DFT results

CaCN2 in Pnnm, #58; a learned potential, quasi-harmonic to first order, on a structure that the potential relaxed and DFT didn't; orientationally averaged coefficient of linear thermal expansion α at 300 K from a machine-learned interatomic potential 10.4 10⁻⁶/K; average linear CTE (300–1000 K, MLIP) 11.8 10⁻⁶/K; Grüneisen parameter γ at 300 K (MLIP) 1.07; MLIP-predicted isochoric thermal pressure coefficient at 300 K 2.16 MPa/K; linear thermal expansion coefficient along the a axis at 300 K from a machine-learning potential 7.8 10⁻⁶/K; MLIP-predicted axial thermal expansion coefficient α_b at 300 K 10.2 10⁻⁶/K
LiAuSn in Pnma, #62; a learned potential, quasi-harmonic to first order, on a structure that the potential relaxed and DFT didn't; orientationally averaged coefficient of linear thermal expansion α at 300 K from a machine-learned interatomic potential 23.1 10⁻⁶/K; Grüneisen parameter γ at 300 K (MLIP) 2.13; MLIP-predicted isochoric thermal pressure coefficient at 300 K 4.39 MPa/K; linear thermal expansion coefficient along the a axis at 300 K from a machine-learning potential 35.7 10⁻⁶/K; MLIP-predicted axial thermal expansion coefficient α_b at 300 K 2.0 10⁻⁶/K; α_c (300 K, MLIP) 31.5 10⁻⁶/K
Zr5Sb3P in P6_3/mcm, #193; a learned potential, quasi-harmonic to first order, on a structure that the potential relaxed and DFT didn't; orientationally averaged coefficient of linear thermal expansion α at 300 K from a machine-learned interatomic potential 9.5 10⁻⁶/K; average linear CTE (300–1000 K, MLIP) 9.8 10⁻⁶/K; Grüneisen parameter γ at 300 K (MLIP) 1.85; MLIP-predicted isochoric thermal pressure coefficient at 300 K 3.49 MPa/K; linear thermal expansion coefficient along the a axis at 300 K from a machine-learning potential 6.8 10⁻⁶/K; MLIP-predicted axial thermal expansion coefficient α_b at 300 K 6.8 10⁻⁶/K
ScZr in Pmma, #51; PET-OMAD, quasi-harmonic to first order (on a structure that the potential relaxed and DFT didn't); orientationally averaged coefficient of linear thermal expansion α at 300 K from a machine-learned interatomic potential 6.8 10⁻⁶/K; Grüneisen parameter γ at 300 K (MLIP) 0.80; linear thermal expansion coefficient along the a axis at 300 K from a machine-learning potential -1.0 10⁻⁶/K; MLIP-predicted axial thermal expansion coefficient α_b at 300 K 1.4 10⁻⁶/K; α_c (300 K, MLIP) 20.0 10⁻⁶/K
KTlMg2F6 in Fm-3m, #225; a learned potential, quasi-harmonic to first order, on a structure that the potential relaxed and DFT didn't; orientationally averaged coefficient of linear thermal expansion α at 300 K from a machine-learned interatomic potential 18.1 10⁻⁶/K; Grüneisen parameter γ at 300 K (MLIP) 1.51; MLIP-predicted isochoric thermal pressure coefficient at 300 K 4.19 MPa/K; linear thermal expansion coefficient along the a axis at 300 K from a machine-learning potential 18.1 10⁻⁶/K; MLIP-predicted axial thermal expansion coefficient α_b at 300 K 18.1 10⁻⁶/K; α_c (300 K, MLIP) 18.1 10⁻⁶/K
La2Ru3Si5 in Ibam, #72; a learned potential, quasi-harmonic to first order, on a structure that the potential relaxed and DFT didn't; orientationally averaged coefficient of linear thermal expansion α at 300 K from a machine-learned interatomic potential 8.2 10⁻⁶/K; average linear CTE (300–1000 K, MLIP) 8.9 10⁻⁶/K; Grüneisen parameter γ at 300 K (MLIP) 1.75; MLIP-predicted isochoric thermal pressure coefficient at 300 K 3.78 MPa/K; linear thermal expansion coefficient along the a axis at 300 K from a machine-learning potential 7.9 10⁻⁶/K; MLIP-predicted axial thermal expansion coefficient α_b at 300 K 3.5 10⁻⁶/K
NaDyPb2 in P4/mmm, #123; PET-OMat, quasi-harmonic to first order (on a structure that the potential relaxed and DFT didn't); orientationally averaged coefficient of linear thermal expansion α at 300 K from a machine-learned interatomic potential 34.2 10⁻⁶/K; Grüneisen parameter γ at 300 K (MLIP) 2.24; linear thermal expansion coefficient along the a axis at 300 K from a machine-learning potential 58.0 10⁻⁶/K; MLIP-predicted axial thermal expansion coefficient α_b at 300 K 58.0 10⁻⁶/K; α_c (300 K, MLIP) -13.3 10⁻⁶/K
DyHg in Pm-3m, #221; PET-OMat, quasi-harmonic to first order, on a structure that the potential relaxed and DFT didn't; orientationally averaged coefficient of linear thermal expansion α at 300 K from a machine-learned interatomic potential 15.7 10⁻⁶/K; average linear CTE (300–1000 K, MLIP) 15.8 10⁻⁶/K; Grüneisen parameter γ at 300 K (MLIP) 1.87; MLIP-predicted isochoric thermal pressure coefficient at 300 K 2.97 MPa/K; linear thermal expansion coefficient along the a axis at 300 K from a machine-learning potential 15.7 10⁻⁶/K; MLIP-predicted axial thermal expansion coefficient α_b at 300 K 15.7 10⁻⁶/K
Zr3Nb2Ge3B in P63/mcm; a learned potential, quasi-harmonic to first order, on a structure that the potential relaxed and DFT didn't; orientationally averaged coefficient of linear thermal expansion α at 300 K from a machine-learned interatomic potential 6.9 10⁻⁶/K; average linear CTE (300–1000 K, MLIP) 7.4 10⁻⁶/K; Grüneisen parameter γ at 300 K (MLIP) 1.53; MLIP-predicted isochoric thermal pressure coefficient at 300 K 3.43 MPa/K; linear thermal expansion coefficient along the a axis at 300 K from a machine-learning potential 6.5 10⁻⁶/K; MLIP-predicted axial thermal expansion coefficient α_b at 300 K 6.5 10⁻⁶/K
MgPd6CuB in F-43m; a learned potential, quasi-harmonic to first order, on a structure that the potential relaxed and DFT didn't; orientationally averaged coefficient of linear thermal expansion α at 300 K from a machine-learned interatomic potential 10.9 10⁻⁶/K; average linear CTE (300–1000 K, MLIP) 11.6 10⁻⁶/K; Grüneisen parameter γ at 300 K (MLIP) 1.98; MLIP-predicted isochoric thermal pressure coefficient at 300 K 5.37 MPa/K; linear thermal expansion coefficient along the a axis at 300 K from a machine-learning potential 10.9 10⁻⁶/K; MLIP-predicted axial thermal expansion coefficient α_b at 300 K 10.9 10⁻⁶/K
marcasite-type RuP2 in Pnnm; PET-OMAD, quasi-harmonic to first order (on a structure that the potential relaxed and DFT didn't); orientationally averaged coefficient of linear thermal expansion α at 300 K from a machine-learned interatomic potential 5.2 10⁻⁶/K; average linear CTE (300–1000 K, MLIP) 6.0 10⁻⁶/K; Grüneisen parameter γ at 300 K (MLIP) 1.13; linear thermal expansion coefficient along the a axis at 300 K from a machine-learning potential 8.4 10⁻⁶/K; MLIP-predicted axial thermal expansion coefficient α_b at 300 K 5.3 10⁻⁶/K; α_c (300 K, MLIP) 2.0 10⁻⁶/K
Mg2Rh2Ge in P4/mbm, #127; a learned potential, quasi-harmonic to first order, on a structure that the potential relaxed and DFT didn't; orientationally averaged coefficient of linear thermal expansion α at 300 K from a machine-learned interatomic potential 8.7 10⁻⁶/K; average linear CTE (300–1000 K, MLIP) 9.4 10⁻⁶/K; Grüneisen parameter γ at 300 K (MLIP) 1.25; MLIP-predicted isochoric thermal pressure coefficient at 300 K 2.94 MPa/K; linear thermal expansion coefficient along the a axis at 300 K from a machine-learning potential 6.7 10⁻⁶/K; MLIP-predicted axial thermal expansion coefficient α_b at 300 K 6.7 10⁻⁶/K